Q: What does r2SCAN+rVV10, averaged at 300 K give for CuAuI2 in C2/m?
A: The direction-averaged hole mass is 0.56 mₑ.

Q: What does r2SCAN meta-GGA give for AuBeSc in P-62m, No. 189?
A: The E_f is -0.50 eV/atom.